DFT-PBEsol run on In4GaAs4Sb (R3m) finished: lattice constant a = 4.309 Å, lattice constant c = 52.71 Å, density = 5.585 g/cm³, mean distance to the nearest neighbour = 2.600 Å, shortest distance between two atoms = 2.455 Å
r2SCAN+D3(BJ) run on MoSeS (P-3m1) finished: lattice constant a = 3.234 Å, lattice constant c = 25.36 Å
DFT-PBE run on ordered Ge0.25Si0.75O2 (Cmmm), N(O) (site 3 of 3), x_N = 12.5% finished: lattice constant a = 6.091 Å, lattice constant b = 6.139 Å, lattice constant c = 5.560 Å, mean distance from the doped site to its 3 nearest neighbours = 1.848 Å, change in volume per atom = 1.506 %
DFT-PBE run on Pb2ZrTiO6 (Pmm2), Bi substituting for Pb, 12.5% Bi (remark: doubtful: the cell's symmetry or starting geometry may have kept it from a lower structure) finished: lattice constant a = 4.052 Å, lattice constant b = 8.037 Å, lattice constant c = 4.396 Å, mean distance from the doped site to its 8 nearest neighbours = 2.623 Å, change in volume per atom = -0.185 %